Q: What does MACE-MPA-0 (machine-learned potential) give for a N dopant on an O site (next to 4 Nd) in Ru2Nd2O7 (I41/amd) (1 in 28)?
A: The substitution energy is 4.8 eV.

Q: What does GGA-PBEsol give for Y substituting for Ba in BaZrAs2O8 (C2/m) (1 in 4)?
A: The substitution energy is 1.4 eV.

Task: estimate the r2SCAN meta-GGA result for In substituting for Al (site 1 of 4) in AgAl7 (R-3m) (1 in 28).
Answer: substitution energy 0.8 eV

Q: What does vdW-DF give for Ge substituting for Al in AlVO4 (F-43m) (1 in 8) (remark: doubtful: it includes the strain energy of another functional's geometry)?
A: The substitution energy is 6.2 eV.

Q: What does r2SCAN meta-GGA give for a Co dopant on a Pt site (site 2 of 4) in Pt7HfCa2P3 (F222) (1 in 14)?
A: The substitution energy is 1.3 eV.

Q: What does GGA-PBEsol give for a P dopant on an O site in K2H6PbO6 (R-3) (1 in 24)?
A: The substitution energy is 5.3 eV.

Q: What does r2SCAN meta-GGA give for a Ni dopant on a Fe site in Zn4FeZr (F-43m) (1 in 4)?
A: The substitution energy is -0.1 eV.

Task: estimate the r2SCAN meta-GGA result for a Hg dopant on a Ga site (site 2 of 3) in Ga5In2Sb7 (I-4m2) (1 in 10).
Answer: substitution energy 1.0 eV

Task: estimate the DFT-LDA result for a Cd dopant on a Sb site in PdHfSb (Pnma) (1 in 8) (remark: doubtful: it includes the strain energy of another functional's geometry).
Answer: substitution energy 0.8 eV

Q: What does AM05 give for a Mg dopant on a Ga site (site 1 of 4) in Ga6P2As3Sb (Pmm2) (1 in 12) (remark: doubtful: it includes the strain energy of another functional's geometry)?
A: The substitution energy is 0.4 eV.

Q: What does BEEF-vdW give for Cd substituting for Zn in Ir3ZnGa2 (P4/mmm) (1 in 4) (remark: doubtful: it includes the strain energy of another functional's geometry)?
A: The substitution energy is 1.2 eV.

Task: estimate the HSE06 hybrid DFT result for an Au dopant on a Pb site (site 7 of 7) in Pb7S4Se3 (Cm) (1 in 21) (remark: doubtful: it includes the strain energy of another functional's geometry).
Answer: substitution energy 2.2 eV

Task: estimate the GGA-PBEsol result for an Ag dopant on a Na site in Hf2NaN3 (P-3m1) (1 in 4).
Answer: substitution energy 2.3 eV

Q: What does GGA-PBEsol give for Mn substituting for Co in Fe2CoNi9 (P4/mmm) (1 in 4)?
A: The substitution energy is -0.5 eV.

Q: What does HSE06 hybrid DFT give for a Ni dopant on a Pt site in Pt2Si3 (P63/mmc) (1 in 16) (remark: doubtful: it includes the strain energy of another functional's geometry)?
A: The substitution energy is 0.6 eV.

Q: What does BEEF-vdW give for Si substituting for In in InGa3As4 (P3m1) (1 in 4) (remark: doubtful: it includes the strain energy of another functional's geometry)?
A: The substitution energy is 0.7 eV.